DFT results

crystal & symmetry & system & theory & remark & result \\
\hline
Ni2SiO4 & Fd-3m & Pt substituting for Ni, 1 in 8 & r²SCAN+rVV10 & doubtful: it includes the strain energy of another functional's geometry & energy of substitution 4.51 eV \\
SrCa$_2$Cu$_2$ & P4/mbm, No. 127 & La-on-Sr substitution, 1 out of 6 & r2SCAN & - & D(E) averaged from about 0.4 eV below to about 0.4 eV above E$_F$ 0.684 states/eV per atom \\
CaLaZn & I4mm, No. 107 & neutral Ca vacancy, 27-site supercell, all Δμ = 0 relative to the elemental phases & optB88-vdW & doubtful: it includes the strain energy of another functional's geometry & formation enthalpy 2.15 eV \\
ordered Sr$_{0.8}$Ca$_{0.2}$O(110) & I4/m, No. 87 & 11.3 Å thick layer & PBEsol & - & valence band maximum below the vacuum level 3.44 eV \\
CaSb & P-62m & Bi substituting for Sb (site 2 of 2), 1 in 18 & PET-OMAD-S (machine-learned potential) & - & energy of substitution 0.30 eV \\
SrAuAs & I41md & (100) surface, 8.8 Å film & PBEsol+D3(BJ) & - & calculated band gap 0.00 eV \\
Ti$_4$AlGeC$_2$ & P$\bar{6}$m2, No. 187 & neutral Al vacancy, 32-site supercell, all Δμ = 0 relative to the elemental phases & MACE-MPA-0 (machine-learned potential) & - & formation enthalpy 2.43 eV \\
Mo3Rh5 & Amm2 & Ta substituting for Mo (site 3 of 3), 1 in 12 & PET-OMat-S (machine-learned potential) & - & energy of substitution -0.81 eV \\
Hf$_6$GaBi$_2$ & P$\bar{6}$2m, No. 189 & neutral Hf vacancy (11-fold site), periodic cell with 27 atoms & OFR2 & - & D(E) averaged from about 0.4 eV below to about 0.4 eV above E$_F$ 0.545 states/eV per atom \\
CaY$_2$Au$_3$ & P4/mmm, No. 123 & - & r2SCAN & - & cell parameter a 3.593 Å; lattice parameter c 10.83 Å; mass per unit volume 9.605 g/cc; average nearest-neighbor distance 3.070 Å; minimum nearest-neighbour distance 3.022 Å \\
Rb2MoO2S2 & C2/c & (001) surface, 12.7 Å film & r2SCAN & - & electron affinity 3.32 eV \\
Ga3BNAs3 & Cm & (010) surface, 5.5 Å film & HSE06 & doubtful: it includes the strain energy of another functional's geometry & surface energy 0.41 J/m2 \\